formula	symmetry	case	theory	remark	result
orthorhombic Hf0.5Zr0.5O2(100) on amorphous SiO2	-	O vacancy (charge +2; 0.6 Å into the amorphous SiO2 from the interface; nearest its centre are O at 1.5 Å, O at 2.0 Å and Si at 2.2 Å) in a stack	PBEsol on HSE06 geometries	atoms' shifts narrowly missed their lab check; one small model of the interface; the alloy is an ordered stand-in; includes a wider rearrangement of the stack; atoms move off their sites	initial-state shift in the 1s binding energy of one oxygen atom caused by the defect centered 2.7 Å away 0.55 eV; initial-state shift in the 2p binding energy of one silicon atom caused by the defect centered 2.7 Å away 0.23 eV; initial-state shift in the 1s binding energy of one oxygen atom caused by the defect centered 3.0 Å away 0.18 eV; initial-state shift in the 1s binding energy of one oxygen atom caused by the defect centered 3.1 Å away 0.47 eV; initial-state shift in the 2p binding energy of one silicon atom caused by the defect centered 3.2 Å away 0.21 eV; initial-state ΔBE(O 1s) due to the defect (single atom, lower ΔBE of 2 site types 3.3 Å from defect center) 0.10 eV
bare SrO-terminated tetragonal SrTiO₃(001) after adsorption of 9.9 HCl per nm²	-	removal of one surface atom as SrCl2(g), 1.21 nm² surface cell	RPBE//r2SCAN+rVV10	not checked against measurements; a rebuilt layer, which a real surface needn't reach; an upper bound	energy required for removal at the least strongly held site found, any ligands being taken from the surface 2.70 eV
monoclinic zirconium(IV) oxide	No. 14	Nb–vacancy complex (Nb_{Zr}–V_{O}), charge -1, spin 1, on the O site with 4 Zr at a mean 2.21 Å, about C1 symmetry, nucleus: Zr with 7 O at 2.05 to 2.29 Å, 3.43 Å from the atom with the most spin	DD-PBE0 on HSE06 geometries	not checked against measurements	C_Q(⁹¹Zr) -20.0 MHz
hydroxylated (101) face of α-cristobalite SiO₂ with 4.9 OH nm⁻² present as single silanols	-	band of the bend of OH bonded to Si (mixed with the motion of the slab's own bonds; one mode per cell) at the reacting site before the step O-HfCl3* + H2 → O-HfHCl2* + HCl (earlier: HfCl4 binds at O-H and loses Cl as HCl), cell area 1.6 nm²	r2SCAN+rVV10	such values missed their lab check in r2SCAN+rVV10; less sure, as it couples to atoms that were held	harmonic frequency ω 859 1/cm
tantalum(III) nitride (TaN)	No. 189	Liᵢ migration	PBEsol on r2SCAN geometries	not checked against measurements	diffusion barrier along [001] 1.04 eV; migration barrier in all three dimensions 2.29 eV
cubic gallium monoarsenide	-	Se–vacancy complex (Se_{As}–V_{Ga}), charge 0, spin 1, about Cs symmetry, nucleus: Ga with 4 As at 2.46 to 2.48 Å, 4.52 Å from the atom with the most spin, mean of 2 alike	HSE06	the ground state is unsure	spin density integrated over the atom's Voronoi cell 0.032 electrons; integrated s spin density inside the atomic PAW sphere 0.003 electrons; spin-up minus spin-down p occupation in the atom's PAW sphere 0.020 electrons; integrated d spin density inside the atomic PAW sphere 0.004 electrons
SiH₃OCH₃/ZrSi₂(021) (c < a < b setting, Si-terminated)	-	-	r2SCAN+rVV10//rev-vdW-DF2	the same calculation in rev-vdW-DF2 missed its lab check on binding energies	Gibbs adsorption energy within the harmonic approximation at 200 °C and 10 Pa 0.34 eV; Gibbs adsorption energy within the harmonic approximation at 300 °C and 10 Pa 0.63 eV; Gibbs adsorption energy within the harmonic approximation at 400 °C and 10 Pa 0.92 eV
SiH₂I at Si-terminated WSi₂(112) (tetragonal polymorph) precovered by 4.0 N(CH₃)₂ per nm²	-	surface cell area 1.24 nm²	RPBE//rev-vdW-DF2	the same calculation in rev-vdW-DF2 missed its lab check on clean surfaces; an adsorbed state may be short-lived	change in adsorption energy relative to the clean surface (positive = weaker binding) 1.06 eV
gaseous SiH2(OSiH3)	-	name: dihydrido(siloxo)silicon	binary-encounter-Bethe (BEB) theory on G0W0 levels//ωB97X-D3(BJ)	not checked against measurements	total ionization cross section at an incident electron energy of 10 eV 0.185 Å²; total ionization cross section at an incident electron energy of 12 eV 0.445 Å²; total ionization cross section at an incident electron energy of 15 eV 1.53 Å²; total ionization cross section at an incident electron energy of 20 eV 3.91 Å²; total ionization cross section at an incident electron energy of 30 eV 7.19 Å²; total ionization cross section at an incident electron energy of 50 eV 9.51 Å²
Sn on Ga's site with added H near the interface of amorphous HfO2 on amorphous InGa3Zn2O8	-	1.2 Å into the amorphous InGa3Zn2O8 from interface 1	r2SCAN	one site in one model; includes a wider rearrangement of the stack; not checked against measurements	passivation reaction energy at the midgap Fermi level of amorphous InGa₃Zn₂O₈, chemical potential set by H₂ molecules (negative if exothermic) -1.74 eV
gas-phase ion-pair formation e⁻ + AsMe2Ph → AsMePh⁺ + CH3⁻ + e⁻	-	-	CCSD(T)//ωB97X-D3(BJ)	not checked against measurements	E_th (thermochemical, 0 K) 9.85 eV
short-circuited Mo(110)/wurtzite Al₀.₆₇Sc₀.₃₃N(0001)/Mo(110) capacitor	-	8 cation planes thick, ordered alloy with zigzag chains of the rarer cation, bcc Mo strained to fit the film, abrupt single-domain model, with Al in place of the metal of the electrode's first plane at its top interface, polarized away from the top interface, planes counted from the interface that the polarization points away from	r2SCAN+rVV10	not checked against measurements; an electrode reconstructed	average Bader charge of the cations in cation plane 7 2.22 e; average Bader charge of the cations in cation plane 8 2.03 e
the second intermediate in the aqueous cleavage of the Si-Si bond of SiH(SiH3)(OH)-SiH3 (a cluster model of silicon) by OH⁻ with N(CH3)4⁺	-	3 further explicit waters, etchant at 1 mol/L, its parts already together, associative path; at this point: with the bond broken and a new group on the center	B3LYP-D4/C-PCM	-	Si–Si distance to the leaving group 4.244 Å
Si–Si bond cleavage in the silicon cluster model Si(SiH₃)₂F-SiH₃ by HF and H₃O⁺ in aqueous solution	-	3 extra explicit H2O, [preassociated etchant] = 1 M, associative mechanism	LC-ωPBE-D3(BJ)/SMD//B3LYP-D4	this method missed its lab check; the change with temperature is unreliable	log₁₀(k_TST/s⁻¹) per bond (80 °C, [preassociated etchant] = 1 M) -10.6
zinc-blende ZnS(110) with mixed molecular and dissociated H₂S, one per top Zn, one third as SH and H	-	Cl atom (in Cl4Hf; bonded to Hf; Cl-Hf 2.37 Å) of reacted HfCl4 (turned into Cl4H2HfS (with H2S from the slab, on S and Zn)), surface coverage 0.82 nm⁻²	PBEsol ΔSCF on r2SCAN+rVV10 geometries	not checked against measurements; the surface is metastable, as it has a lower form; other products may be lower	Cl 2p3/2 binding energy shift relative to Cl bonded to Hf in gas-phase HfCl₄ -2.28 eV
aminated monoclinic HfO2(001), with 3.8 bridging NH2 and 3.8 bridging OH per nm²	-	O atom (bonded to O, and to Hf of the surface; accepting an H bond from N) of intact adsorbed O3, coverage 0.95 per nm²	PBEsol ΔSCF on r2SCAN+rVV10 geometries	not checked against measurements; the surface is metastable, as it has a lower form; at best metastable, as a reacted form is lower; a bond of the surface opens	O 1s binding energy shift relative to O bonded to O in gas-phase O₃ -5.87 eV
amorphous Al₂O₃ with 7.2 OH groups/nm²	-	Cl atom (in Cl3Ti; bonded to Ti; one of 3 alike) of the adsorbed product of the step O-H* + TiCl4 → O-TiCl3* + HCl, surface coverage 0.90 nm⁻²	r2SCAN ΔSCF on r2SCAN+rVV10 geometries	not checked against measurements; one small patch, and a learned potential made the glass; the surface is metastable, as it has a lower form; the product may have lower forms	Cl 2p3/2 binding energy shift relative to Cl bonded to Ti in gas-phase TiCl₄ -1.84 eV; initial-state component of the Cl 2p3/2 binding energy shift with respect to Cl bound to Ti in gaseous TiCl₄ -1.13 eV; screening contribution to the Cl 2p3/2 binding energy shift with respect to Cl bound to Ti in gaseous TiCl₄ -0.71 eV
aqueous oxidation of the Si-Si bond of SiH₂F-SiH₃ (a silicon cluster model) by peracetic acid with HF	-	microsolvated by 3 additional waters, 1 M etchant with its components preassociated, oxidation via a stepwise route	r2SCAN-D4/SMD//B3LYP-D4	this method missed its lab check; the change with temperature is unreliable	log₁₀(k_TST/s⁻¹) per bond (80 °C, [preassociated etchant] = 1 M) 6.7
gallium(III) antimonide (GaSb)	No. 216	iron on the gallium sublattice at the Ga-core 30° Shockley partial dislocation, Burgers vector 1/6⟨112⟩, line along ⟨110⟩, glide plane (111), core structure: glide set, with its core atoms paired along the line, one defect per 17.3 Å of line	HSE06 on r2SCAN geometries	the same calculation in r2SCAN missed its lab check in Si; one charge is missing in this method; includes the potential of a charged line, which depends on the cell; an electronic state is unsure	defect–dislocation interaction energy, attraction counted as positive, Fermi energy 0.1 eV above the valence band edge 0.22 eV; defect–dislocation interaction energy, attraction counted as positive, Fermi energy 0.69 eV above the valence band edge 0.15 eV
amorphous Ga-Zn oxide (Ga:Zn = 5:1)	-	O atom (bonded to 2 Ga and 1 Zn at 1.84 to 1.97 Å), defect-free, quenched sample 4	r2SCAN	such values missed their lab check; a learned potential made the glass	NQCC C_Q for ¹⁷O 5.61 MHz; electric-field-gradient (EFG) asymmetry η 0.60
molybdenum (Mo)	No. 229	cleavage along a (100) plane doped with Mn at Mo sites, manganese sheet concentration 2.52/nm², equivalent to 1 in every 4 primitive planar cells, neutral supercell, split at an interlayer distance of 1.58 Å	PBEsol on rescaled r2SCAN geometries	not checked against measurements; may be of another magnetic state	relaxed cleavage energy (sum over both faces) 6.72 J/m²
the reaction Ru(acac)3* → Ru(CH3C(O)CHC(CH2)O)(acac)2* + H* on Ru(10-15) precovered with 4.1 CH3 per nm²	-	1.69 nm² cell, acac: acetylacetonate	optB88-vdW//rev-vdW-DF2	the same calculation in rev-vdW-DF2 missed its lab check on clean surfaces' barriers; any barrier to entering the layer is left out	E_a,app (from the gas-phase reactant) -2.39 eV
indium gallium zinc oxide (InGaZnO₄)	No. 10	vacancy–H complex (V_{In}–Hᵢ), cation-ordered model, 6-fold O-coordinated In site, mean neighbour distance 2.19 Å, spin moment 2 μB at charge +2 and 1 μB at charge +1	DD-r2SCAN	the same atoms are lower as another defect; from an extrapolated curve; such values missed their lab check	lattice relaxation energy in charge state +2, starting from the relaxed structure of charge state +1 1.67 eV
a single Pt adatom on Ir(100)	-	-	RPBE	the same calculation in r2SCAN+rVV10 missed its lab check on metal adatoms	adsorption energy relative to the free atom (negative = bound) -5.091 eV
TaAl3	I4/mmm	D022 structure, in compression along [110], other stresses relaxed	r2SCAN	past the first instability in r2SCAN	d(Al–Al) of the most stretched bond at a compressive strain of 14% 2.744 Å; d(Al–Al) of the most stretched bond at a compressive strain of 16% 2.752 Å; d(Al–Al) of the most stretched bond at a compressive strain of 18% 2.754 Å; d(Al–Al) of the most stretched bond at a compressive strain of 20% 2.761 Å; d(Al–Al) of the most stretched bond at a compressive strain of 22% 2.764 Å; d(Al–Al) of the most stretched bond at a compressive strain of 24% 2.771 Å
HfN	Fm-3m	free-standing 2.93 nm thick (100) film, 13 atomic layers	r2SCAN	not checked against measurements	E − E_bulk per atom at 0 K 0.081 eV atom⁻¹; excess energy per unit nominal surface area at 0 K 1.65 J/m²
amorphous indium-gallium oxide (1:2 In:Ga)	-	Ga atom (neighbours O at 1.88, 1.91, 1.92 and 1.93 Å; H at 1.72 Å; nearest metal Ga at 2.83 Å; 1.72 Å from the defect) at interstitial H (charge -1; as H on metal; nearest metals Ga at 1.7 Å, In at 2.1 Å, Ga at 2.5 Å, Ga at 3.1 Å and Ga at 3.4 Å)	r2SCAN ΔSCF	not checked against measurements; a learned potential made the glass; usually not the lowest form at this charge; without the cell's charged background, about 0.2 eV higher per unit of positive charge	Ga 2p core-level shift (CLS) from the mean Ga binding energy in the pristine film -0.20 eV
elemental silicon-I	-	Zn–Na complex (Zn_{Si}–Naᵢ), charge 0, spin 1/2, about Cs symmetry, nucleus: Si with 3 Si at 2.33 to 2.40 Å, 1 Zn at 2.45 Å and 1 Na at 2.73 Å, 4.02 Å from the atom with the most spin, mean of 2 alike	PBEsol on HSE06 geometries	probably depends on the cell's size; rough, as it's sensitive to the k-mesh; the isotropic part lacks core polarization	isotropic hyperfine constant a(²⁹Si) -4.06 MHz; b(²⁹Si) (A∥ = a + 2b) -3.25 MHz
diamond-cubic Ge	Fd-3m	Pt on Ge's site, at the measured lattice, charge -1, spin 1/2, about Cs symmetry, nucleus: Ge with 4 Ge at 2.45 Å, 6.2 Å from the atom with the most spin, mean of 2 alike	HSE06	sensitive to the k-mesh; rough, as it's sensitive to the k-mesh; the isotropic part lacks core polarization	⁷³Ge A-tensor principal component with the smallest absolute value -10.3 MHz; ⁷³Ge principal hyperfine coupling constant of intermediate magnitude -10.6 MHz; ⁷³Ge principal hyperfine coupling constant (largest in magnitude) -16.6 MHz
first intermediate in the cleavage of the Zr–O bond of the ZrO₂ cluster model Zr(OH)₃-OZr(OH)₃ by HF in aqueous solution	-	no further explicit waters, etchant at 1 mol/L, a path on which the metal first binds the new group; at this point: with the bond whole and a new group other than water on the metal	ωB97M-V/SMD//B3LYP-D4	-	Wiberg bond index of the Zr–O bond to the leaving group 0.85; net atomic charge of the zirconium centre from intrinsic atomic orbitals 1.82 e; leaving O atom charge (IAO) -0.84 e; Wiberg bond order of the new Zr–F bond 0.67
antipolar orthorhombic (Pbca) ZrO2 with Ba on 6.25% of the cation sites and compensating vacancies on 3.12% of the O sites	-	clamped to the polar phase's (111) plane at 0% biaxial strain, in its own lowest orientation, one quasi-random Zr30Ba2O62 cell	PBEsol	not checked against measurements	energy relative to the polar o-phase (Pca2_1) film -18.6 meV per formula unit
reactant complex of the gas-phase protolysis Hf(N(CH3)2)3Cp + HCOOH → Hf(N(CH3)2)3(HCOO) + CpH	-	spin-zero state	ωB97X-D3(BJ)	-	entropy relative to the separated reactants at 298 K and 1 bar -180.5 J/(mol K); r_N–H (extra reactant–reactant bond) 1.53 Å; MBO of the extra N–H bond between the two reactants 0.22; total Hirshfeld charge of the reactant 1 fragment 0.16 e